Simulation summary

Compound  Space group  System  Functional  Result
Mg3Pb3Cu4In4  C2/m  ordered C2/m structure with 75% unlike-atom pairs  optPBE-vdW  density of states within about 0.4 eV of the Fermi level 0.361 states/eV per atom
CoNiAl12  P-1  uniaxial strain ε = -1.2% along [001]  HSE06  density of states within about 0.4 eV of the Fermi level 0.305 states/eV per atom
W2Fe3As  P63/mmc  lattice fixed to that of W2Fe3P  GAM  density of states within about 0.4 eV of the Fermi level 0.896 states/eV per atom; spin polarisation near the Fermi level -23.51 %; largest spin moment on one atom 2.117 μB
In4Pd6SnPb  C2/m  +1% biaxial strain in the (100) plane, other dimensions held  r2SCAN  density of states within about 0.4 eV of the Fermi level 0.306 states/eV per atom; energy relative to the unstrained cell 2.692 meV/atom; mean in-plane stress, positive in tension 2.279 GPa
Ca2Ag8BiSb  P-4m2  +2.25% [100]/[001] shear strain  HISS  density of states within about 0.4 eV of the Fermi level 0.305 states/eV per atom
FeCoPt4  P21/m  -  BEEF-vdW  density of states within about 0.4 eV of the Fermi level 1.028 states/eV per atom; spin polarisation near the Fermi level -35.54 %; largest spin moment on one atom 3.077 μB
Ti7W5  Cmmm  +3% (001) biaxial strain  MGGAC  density of states within about 0.4 eV of the Fermi level 1.328 states/eV per atom
Sc3RhGaAl2SnGe  Ima2  -  PBEsol  density of states within about 0.4 eV of the Fermi level 0.359 states/eV per atom; energy relative to the Pm order 2.320 meV/atom
Ba3SrAu2O  Cmmm  -  PBEsol  density of states within about 0.4 eV of the Fermi level 0.711 states/eV per atom
Sc5Pb3  P63/mcm  -  PBEsol  density of states within about 0.4 eV of the Fermi level 0.776 states/eV per atom
BeCu2PbSe4  Ama2  -  r2SCAN  density of states within about 0.4 eV of the Fermi level 0.400 states/eV per atom; energy relative to the I-42m order 22.60 meV/atom
Pd2Au8InSn  P-1  -1.5% (001) biaxial strain  PBEsol  density of states within about 0.4 eV of the Fermi level 0.325 states/eV per atom; mean in-plane stress, positive in tension -1.794 GPa
γ-tungsten oxide (W18O49)  -  +1.5% biaxial strain parallel to (001), zero out-of-plane strain  r2SCAN  density of states within about 0.4 eV of the Fermi level 0.193 states/eV per atom; mean in-plane stress, positive in tension 8.138 GPa
ordered Nb0.5Ta0.5Co5  P312  P = 1.5 GPa  PBEsol  density of states within about 0.4 eV of the Fermi level 1.309 states/eV per atom; spin polarisation near the Fermi level -30.85 %; largest spin moment on one atom 1.081 μB
Ca4CoNi3Ga8  Cm  on the lattice of Ba4CoNi3Ga8  HSEsol  density of states within about 0.4 eV of the Fermi level 0.475 states/eV per atom
ordered Fe2Ga0.5Al2.5  P4/mmm  ferromagnetically ordered  optB86b-vdW  density of states within about 0.4 eV of the Fermi level 0.813 states/eV per atom; spin polarisation near the Fermi level -35.31 %; largest spin moment on one atom 0.717 μB
Mg2Pt9Ru  P4/mmm  -  PBEsol  density of states within about 0.4 eV of the Fermi level 0.961 states/eV per atom; shear modulus (Hill average) 99.68 GPa; Young's modulus (Hill average) 262.3 GPa; elastic constant C11 338.3 GPa; elastic constant C12 189.6 GPa; elastic constant C13 186.5 GPa
CuAuLi8  I41/a  -0.5% biaxial strain in the (001) plane  HSE12s  density of states within about 0.4 eV of the Fermi level 0.334 states/eV per atom
AuSnSb  P213  -  r2SCAN  density of states within about 0.4 eV of the Fermi level 0.379 states/eV per atom
Mg6ZnAl  Cmmm  P4/mmm-type ordering  PBEsol  density of states within about 0.4 eV of the Fermi level 0.394 states/eV per atom
Ba2AgAuIn  Pmmm  -  r2SCAN  density of states within about 0.4 eV of the Fermi level 0.578 states/eV per atom
Ba5As3  P63/mcm  +4.5% (0001) biaxial strain  LDA  density of states within about 0.4 eV of the Fermi level 0.475 states/eV per atom
Co2Al5  P63/mmc  +1.6% biaxial strain parallel to (11-20), zero out-of-plane strain  r2SCAN  density of states within about 0.4 eV of the Fermi level 0.263 states/eV per atom; energy relative to the unstrained cell 6.866 meV/atom; mean in-plane stress, positive in tension 4.991 GPa
Y5Pb2O12  C2/m  -  r2SCAN  density of states within about 0.4 eV of the Fermi level 0.719 states/eV per atom